Relaxed structures from a DFT study of interstitial C at the C core of the 90° Shockley partial in SiC (F-43m)

They can include metastable forms and reference structures, such as a clean host or a free molecule. Learned potentials proposed many of the starting structures, and made any amorphous part.

The defect in the dipole's cell (C289Si288, charge -2), relaxed in r2SCAN:
577
Lattice="15.0888 -15.1411 0.0158 16.9147 15.1411 -0.0209 0 0 12.3218" pbc="T T T"
C 15.719 -12.928 0.013
Si 17.466 -12.289 0.014
C 12.078 -10.395 0.01
Si 13.852 -9.77 0.01
C 8.459 -7.858 0.013
C 13.828 -7.878 0.007
Si 15.608 -7.256 0.006
C 15.63 -5.373 0.006
Si 22.657 -4.808 0.008
Si 6.598 -4.696 0.01
Si 17.415 -4.746 0.005
C 22.651 -2.958 0.009
C 17.505 -2.879 0.005
C 27.813 -2.862 0.005
C 6.521 -2.804 0.006
C 12.185 -2.818 0.001
Si 24.356 -2.262 0.038
Si 2.871 -2.2 0.012
Si 14.026 -2.194 0.004
Si 19.306 -2.232 0.004
C 19.573 -0.428 0.001
C 24.237 -0.369 0.047
C 2.619 -0.312 0.036
C 14.283 -0.313 0.006
Si 22.36 0.164 0.006
Si 0.815 0.321 0.011
Si 16.096 0.313 0
Si 6.053 0.358 0.018
C 21.888 2.085 0.012
C 16.294 2.207 0.002
C 27.304 2.209 -0.004
Si 18.117 2.817 0.005
Si 23.673 2.782 0.033
Si 29.071 2.847 -0.009
Si 12.831 2.904 -0.001
C 18.171 4.719 0.002
C 23.61 4.702 0.014
C 12.871 4.772 -0.002
Si 19.976 5.323 0.008
Si 14.635 5.383 -0.002
Si 25.392 5.363 0
C 19.977 7.235 0
C 14.635 7.264 -0.004
Si 11.101 7.864 -0.005
Si 16.402 7.888 -0.005
Si 21.762 7.877 0.003
C 11.072 9.722 -0.002
C 16.359 9.778 -0.01
C 21.731 9.784 -0.006
Si 12.804 10.392 -0.007
Si 18.124 10.404 -0.01
C 18.027 12.296 -0.014
Si 14.449 12.929 -0.017
Si 10.912 0.505 0.138
Si 8.815 0.508 1.166
C 9.404 -2.728 1.449
C 20.037 -10.374 1.53
Si 16.514 -9.774 1.549
C 11.15 -7.856 1.547
C 16.488 -7.893 1.547
C 21.775 -7.89 1.533
Si 18.256 -7.264 1.545
Si 23.545 -7.285 1.54
Si 12.941 -7.237 1.549
C 18.268 -5.394 1.547
C 23.528 -5.44 1.543
C 7.549 -5.293 1.546
C 12.963 -5.342 1.548
Si 20.039 -4.786 1.548
Si 25.275 -4.799 1.547
Si 9.365 -4.656 1.508
Si 14.766 -4.726 1.547
Si 16.681 -2.21 1.541
Si 26.914 -2.238 1.55
Si 11.332 -2.146 1.527
C 16.905 -0.327 1.544
Si 18.768 0.262 1.487
Si 30.185 0.323 1.532
C 3.268 2.224 1.536
C 13.653 2.224 1.54
C 19.004 2.169 1.528
C 8.454 2.321 1.466
Si 20.878 2.728 1.524
Si 15.44 2.847 1.539
Si 4.99 2.9 1.518
Si 10.206 2.952 1.523
C 15.503 4.738 1.538
C 20.883 4.667 1.532
C 26.31 4.74 1.54
C 10.224 4.8 1.533
Si 6.703 5.399 1.505
Si 11.993 5.393 1.536
Si 17.289 5.358 1.536
C 22.68 7.243 1.543
C 11.986 7.257 1.537
C 17.294 7.255 1.535
Si 13.744 7.888 1.534
Si 19.078 7.877 1.535
C 13.703 9.769 1.53
C 19.041 9.78 1.532
Si 15.454 10.404 1.528
Si 20.82 10.424 1.533
C 15.362 12.292 1.521
Si 17.104 12.931 1.524
C 16.896 14.824 1.525
C 13.071 -12.921 1.555
Si 14.829 -12.292 1.555
C 14.751 -10.403 1.551
Si 11.173 -9.761 1.555
Si 7.551 -7.228 1.556
C 20.086 -2.927 1.552
C 25.227 -2.948 1.552
C 3.823 -2.818 1.555
C 14.86 -2.838 1.551
Si 21.844 -2.364 1.587
Si 5.607 -2.147 1.569
C 5.339 -0.26 1.615
C 11.75 -0.296 1.589
C 26.727 -0.338 1.551
Si 3.485 0.339 1.567
Si 13.497 0.331 1.56
Si 24.91 0.285 1.565
C 24.619 2.175 1.59
Si 26.387 2.839 1.555
Si 22.686 5.306 1.555
C 22.299 -0.572 1.816
C 23.711 -0.584 2.671
C 9.09 -0.275 2.893
Si 8.597 -2.101 3.022
Si 7.585 2.948 3.015
C 7.586 4.8 3.04
C 15.726 -12.927 3.096
Si 17.474 -12.29 3.096
C 12.082 -10.393 3.094
C 17.402 -10.409 3.089
Si 13.855 -9.768 3.092
Si 19.155 -9.768 3.082
C 8.45 -7.873 3.095
C 13.831 -7.877 3.088
C 19.128 -7.903 3.083
Si 15.611 -7.254 3.087
Si 20.891 -7.287 3.079
Si 10.243 -7.22 3.084
C 15.634 -5.369 3.087
C 20.885 -5.444 3.085
C 10.253 -5.294 3.072
Si 22.651 -4.869 3.098
Si 12.076 -4.697 3.088
Si 17.418 -4.743 3.086
Si 6.65 -4.639 3.092
C 22.628 -3.068 3.114
C 17.503 -2.862 3.088
C 27.831 -2.867 3.073
C 12.152 -2.801 3.098
C 6.642 -2.67 3.092
Si 24.297 -2.344 3.079
Si 2.865 -2.203 3.09
Si 14.012 -2.188 3.093
Si 19.294 -2.248 3.087
C 19.498 -0.362 3.076
C 2.63 -0.311 3.091
C 14.276 -0.306 3.117
C 29.361 -0.315 3.075
Si 21.287 0.237 3.112
Si 0.831 0.321 3.08
Si 16.09 0.317 3.087
Si 27.545 0.318 3.067
Si 10.864 0.351 3.091
C 21.714 2.118 3.1
C 11.02 2.241 3.058
C 16.297 2.208 3.077
C 27.314 2.216 3.091
C 5.83 2.348 3.07
Si 23.615 2.683 3.132
Si 18.116 2.819 3.064
Si 12.798 2.861 3.073
Si 29.078 2.852 3.081
C 23.584 4.647 3.102
C 12.851 4.743 3.075
C 18.175 4.722 3.072
Si 19.979 5.329 3.068
Si 25.375 5.34 3.084
Si 9.348 5.406 3.067
Si 14.625 5.368 3.075
C 19.986 7.248 3.071
C 9.338 7.257 3.071
C 14.628 7.253 3.073
Si 11.098 7.877 3.074
Si 16.398 7.881 3.073
Si 21.778 7.893 3.076
C 11.07 9.737 3.074
C 16.356 9.772 3.068
C 21.763 9.823 3.072
Si 12.809 10.392 3.069
Si 18.121 10.401 3.069
C 18.023 12.293 3.065
Si 14.461 12.931 3.06
Si 6.018 0.498 3.218
C 23.516 -0.467 4.18
Si 8.109 0.511 4.253
C 8.445 2.32 4.55
C 13.07 -12.926 4.643
Si 14.83 -12.294 4.64
C 14.75 -10.405 4.634
C 20.036 -10.371 4.631
Si 11.165 -9.767 4.632
Si 16.514 -9.775 4.63
C 11.146 -7.861 4.625
C 16.488 -7.893 4.628
C 21.78 -7.89 4.618
Si 18.257 -7.262 4.624
Si 23.549 -7.285 4.631
Si 7.546 -7.232 4.633
Si 12.939 -7.241 4.627
C 18.269 -5.393 4.626
C 23.541 -5.441 4.638
C 7.547 -5.299 4.632
C 12.964 -5.348 4.623
Si 20.041 -4.784 4.623
Si 25.282 -4.787 4.63
Si 9.36 -4.659 4.623
Si 14.766 -4.729 4.626
C 20.092 -2.925 4.632
C 25.246 -2.922 4.619
C 3.805 -2.837 4.624
C 14.863 -2.843 4.627
C 9.395 -2.732 4.62
Si 21.863 -2.342 4.638
Si 16.675 -2.211 4.625
Si 26.934 -2.246 4.6
Si 5.572 -2.148 4.629
C 22.08 -0.494 4.603
C 26.71 -0.353 4.564
C 16.904 -0.326 4.628
Si 18.708 0.3 4.613
Si 30.201 0.32 4.61
C 3.263 2.224 4.626
C 13.642 2.226 4.619
C 18.962 2.192 4.617
Si 15.437 2.845 4.615
Si 20.803 2.794 4.613
Si 26.371 2.83 4.64
Si 4.986 2.905 4.622
Si 10.202 2.906 4.596
C 15.501 4.737 4.616
C 20.857 4.706 4.618
C 26.302 4.732 4.622
C 10.221 4.771 4.603
Si 22.667 5.319 4.623
Si 6.705 5.397 4.593
Si 11.988 5.384 4.614
Si 17.289 5.354 4.613
C 22.673 7.249 4.617
C 11.982 7.253 4.614
C 17.294 7.25 4.613
Si 13.744 7.881 4.612
Si 19.077 7.873 4.612
C 13.705 9.758 4.606
C 19.037 9.772 4.609
Si 15.456 10.398 4.608
Si 20.814 10.414 4.61
C 15.366 12.288 4.602
Si 17.11 12.928 4.607
C 16.92 14.824 4.608
Si 11.287 -2.15 4.653
C 5.166 -0.286 4.685
C 11.565 -0.265 4.697
Si 3.423 0.33 4.652
Si 13.43 0.343 4.65
C 24.599 2.158 4.719
Si 24.943 0.279 5.035
C 7.826 -0.284 5.963
C 27.826 -2.898 6.144
Si 8.315 -2.137 6.095
C 19.528 -0.349 6.144
C 29.359 -0.331 6.139
Si 21.352 0.262 6.11
Si 27.55 0.269 6.106
C 5.881 2.252 6.146
Si 7.595 2.933 6.103
C 7.585 4.785 6.126
Si 9.351 5.388 6.143
C 9.342 7.237 6.149
Si 12.811 10.373 6.143
C 18.029 12.292 6.15
Si 14.456 12.914 6.139
C 15.727 -12.928 6.181
Si 17.471 -12.287 6.178
C 12.066 -10.408 6.174
C 17.404 -10.401 6.171
Si 13.845 -9.775 6.173
Si 19.155 -9.746 6.164
C 8.446 -7.875 6.176
C 13.824 -7.882 6.169
C 19.137 -7.878 6.164
Si 15.607 -7.255 6.168
Si 20.906 -7.26 6.158
Si 10.242 -7.235 6.165
C 15.631 -5.369 6.168
C 20.919 -5.395 6.162
C 10.267 -5.323 6.151
Si 22.692 -4.789 6.174
Si 6.598 -4.696 6.17
Si 12.084 -4.711 6.163
Si 17.418 -4.74 6.164
C 17.504 -2.857 6.167
C 22.735 -2.918 6.179
C 6.521 -2.804 6.167
C 12.182 -2.821 6.163
Si 24.488 -2.283 6.228
Si 2.873 -2.202 6.175
Si 14.02 -2.196 6.167
Si 19.298 -2.233 6.161
C 2.628 -0.313 6.203
C 14.278 -0.313 6.169
Si 0.829 0.32 6.181
Si 16.081 0.319 6.162
Si 6.054 0.358 6.181
C 16.285 2.209 6.161
C 21.682 2.16 6.152
C 27.284 2.169 6.173
C 11.078 2.35 6.153
Si 18.096 2.83 6.159
Si 23.54 2.759 6.199
Si 29.057 2.835 6.163
Si 12.833 2.905 6.159
C 18.166 4.726 6.16
C 23.558 4.687 6.171
C 12.872 4.774 6.157
Si 19.965 5.341 6.16
Si 25.358 5.336 6.159
Si 14.638 5.382 6.158
C 19.973 7.244 6.157
C 14.635 7.262 6.155
Si 11.098 7.87 6.155
Si 16.404 7.884 6.155
Si 21.761 7.878 6.157
C 11.067 9.734 6.162
C 16.359 9.773 6.151
C 21.731 9.784 6.152
Si 18.126 10.4 6.152
Si 10.913 0.505 6.3
C 25.076 -0.479 6.782
Si 8.816 0.507 7.327
C 26.583 -0.48 7.513
C 9.403 -2.73 7.61
C 22.097 -0.384 7.633
C 8.455 2.32 7.627
C 13.069 -12.932 7.714
Si 14.826 -12.295 7.716
C 14.748 -10.406 7.712
C 20.038 -10.374 7.692
Si 11.137 -9.8 7.713
Si 16.514 -9.773 7.71
C 11.132 -7.882 7.708
C 16.491 -7.889 7.707
C 21.776 -7.891 7.694
Si 12.93 -7.251 7.709
Si 18.261 -7.254 7.704
Si 23.546 -7.296 7.701
Si 7.546 -7.228 7.716
C 23.534 -5.456 7.704
C 12.958 -5.351 7.709
C 18.281 -5.378 7.703
C 7.547 -5.294 7.707
Si 20.057 -4.759 7.7
Si 25.276 -4.828 7.74
Si 9.363 -4.658 7.669
Si 14.763 -4.729 7.709
C 20.121 -2.883 7.696
C 3.823 -2.819 7.718
C 14.858 -2.839 7.713
Si 21.893 -2.279 7.695
Si 26.94 -2.323 7.696
Si 16.675 -2.208 7.708
Si 5.607 -2.148 7.731
Si 11.331 -2.147 7.689
C 16.899 -0.322 7.707
Si 3.488 0.339 7.732
Si 13.496 0.331 7.725
Si 18.718 0.298 7.698
Si 30.173 0.314 7.686
C 3.271 2.224 7.699
C 13.655 2.224 7.702
C 18.965 2.19 7.702
Si 26.269 2.729 7.704
Si 15.442 2.848 7.708
Si 20.805 2.8 7.707
Si 4.991 2.9 7.68
Si 10.208 2.95 7.685
C 15.505 4.739 7.702
C 20.856 4.707 7.706
C 26.252 4.674 7.696
C 10.226 4.797 7.695
Si 22.661 5.329 7.713
Si 6.703 5.399 7.666
Si 11.994 5.392 7.696
Si 17.292 5.356 7.705
C 11.985 7.257 7.698
C 17.296 7.252 7.7
C 22.671 7.255 7.702
Si 13.744 7.884 7.696
Si 19.079 7.875 7.701
C 13.701 9.762 7.693
C 19.041 9.777 7.696
Si 15.453 10.397 7.691
Si 20.82 10.422 7.694
C 15.359 12.284 7.683
Si 17.101 12.927 7.687
C 16.89 14.82 7.688
C 25.243 -2.994 7.786
C 5.341 -0.26 7.779
C 11.75 -0.296 7.751
C 24.38 2.119 7.774
Si 23.854 0.238 7.943
C 9.09 -0.275 9.054
C 12.063 -10.415 9.249
C 17.402 -10.407 9.249
Si 13.843 -9.779 9.249
Si 19.155 -9.765 9.241
C 13.825 -7.885 9.247
C 19.13 -7.897 9.242
Si 15.608 -7.256 9.246
Si 20.893 -7.279 9.236
Si 10.239 -7.224 9.244
C 15.636 -5.369 9.245
C 20.89 -5.429 9.239
C 10.253 -5.297 9.231
Si 22.654 -4.852 9.234
Si 12.075 -4.7 9.249
Si 17.422 -4.738 9.244
C 22.652 -3.036 9.223
C 17.513 -2.856 9.243
Si 19.306 -2.232 9.24
Si 8.597 -2.101 9.183
C 19.531 -0.349 9.24
C 29.281 -0.33 9.189
Si 21.331 0.249 9.199
Si 0.822 0.32 9.241
Si 27.41 0.272 9.15
C 11.021 2.241 9.22
C 27.266 2.174 9.215
C 5.831 2.347 9.231
Si 29.047 2.825 9.221
Si 7.586 2.947 9.176
Si 12.799 2.86 9.236
C 12.852 4.742 9.236
C 18.175 4.721 9.249
C 7.586 4.798 9.201
Si 25.361 5.337 9.241
Si 9.348 5.402 9.229
Si 14.626 5.368 9.24
C 19.987 7.248 9.246
C 9.337 7.251 9.234
C 14.627 7.253 9.238
Si 11.101 7.861 9.244
Si 16.398 7.88 9.238
Si 21.777 7.897 9.243
C 16.354 9.771 9.233
C 21.762 9.825 9.235
Si 12.808 10.375 9.241
Si 18.121 10.4 9.233
C 18.02 12.292 9.228
Si 14.446 12.921 9.218
C 15.726 -12.928 9.254
Si 17.473 -12.29 9.256
C 8.447 -7.875 9.253
Si 6.649 -4.638 9.253
C 27.823 -2.887 9.255
C 12.152 -2.802 9.259
C 6.642 -2.67 9.253
Si 24.335 -2.349 9.322
Si 2.862 -2.204 9.252
Si 14.013 -2.189 9.257
C 2.624 -0.311 9.254
C 14.28 -0.306 9.279
Si 16.096 0.318 9.269
Si 10.863 0.351 9.253
C 21.682 2.142 9.256
C 16.3 2.209 9.251
Si 18.119 2.818 9.262
Si 23.545 2.775 9.302
C 23.557 4.696 9.269
Si 19.978 5.329 9.259
C 11.074 9.714 9.258
Si 6.018 0.497 9.38
C 23.842 -0.531 9.663
Si 8.109 0.51 10.415
C 22.365 -0.545 10.485
Si 21.867 -2.343 10.749
C 26.718 -0.348 10.747
C 8.445 2.319 10.711
C 13.056 -12.93 10.784
Si 14.821 -12.299 10.791
C 14.745 -10.408 10.79
C 20.035 -10.371 10.791
Si 11.167 -9.767 10.789
Si 16.511 -9.776 10.788
C 11.148 -7.861 10.783
C 16.488 -7.893 10.787
C 21.775 -7.889 10.776
Si 18.257 -7.261 10.782
Si 23.543 -7.282 10.787
Si 7.549 -7.227 10.795
Si 12.94 -7.242 10.786
C 18.272 -5.389 10.783
C 23.526 -5.433 10.79
C 7.548 -5.296 10.792
C 12.966 -5.348 10.783
Si 20.044 -4.776 10.779
Si 25.274 -4.802 10.809
Si 9.362 -4.658 10.783
Si 14.769 -4.729 10.786
C 20.102 -2.911 10.774
C 25.225 -2.943 10.833
C 3.805 -2.837 10.785
C 14.869 -2.843 10.787
C 9.396 -2.731 10.781
Si 16.688 -2.21 10.792
Si 26.915 -2.244 10.785
Si 5.572 -2.148 10.79
Si 11.288 -2.149 10.814
C 5.165 -0.286 10.845
C 16.93 -0.328 10.79
Si 3.421 0.331 10.811
Si 13.432 0.343 10.813
Si 18.785 0.266 10.836
Si 30.146 0.315 10.752
C 3.261 2.224 10.786
C 13.642 2.226 10.783
C 18.998 2.172 10.806
C 24.6 2.181 10.801
Si 20.856 2.734 10.828
Si 15.438 2.845 10.785
Si 26.369 2.83 10.774
Si 4.985 2.905 10.782
Si 10.201 2.905 10.758
C 15.5 4.737 10.781
C 20.877 4.675 10.806
C 26.304 4.734 10.775
C 10.22 4.769 10.765
Si 22.672 5.332 10.805
Si 6.703 5.397 10.751
Si 11.989 5.378 10.777
Si 17.289 5.354 10.785
C 11.986 7.242 10.779
C 17.293 7.251 10.778
C 22.674 7.256 10.787
Si 13.743 7.882 10.779
Si 19.077 7.873 10.781
C 13.703 9.762 10.779
C 19.036 9.772 10.773
Si 15.453 10.403 10.772
Si 20.813 10.414 10.773
C 15.357 12.294 10.765
Si 17.101 12.931 10.766
C 16.887 14.825 10.757
C 11.566 -0.265 10.857
Si 24.929 0.284 10.862
C 7.826 -0.284 12.124
C 17.4 -10.405 12.33
Si 19.151 -9.751 12.323
C 19.13 -7.886 12.323
Si 20.896 -7.27 12.318
Si 10.253 -7.223 12.325
C 20.895 -5.413 12.323
C 10.272 -5.315 12.311
Si 12.089 -4.706 12.324
Si 8.316 -2.137 12.255
C 29.342 -0.318 12.312
Si 27.53 0.308 12.306
C 5.88 2.252 12.306
C 11.076 2.35 12.314
Si 7.594 2.934 12.263
C 7.584 4.787 12.286
Si 9.348 5.392 12.303
C 9.339 7.244 12.308
